Task: estimate the HSE06@PBE result for Ba8NBi4F (space group C2/m, No. 12) (+1% uniaxial deformation along [001]) (remark: doubtful: the step to a band edge, which was taken from another method's bands, may not hold here).
Answer: theoretical band gap Eg 1.07 eV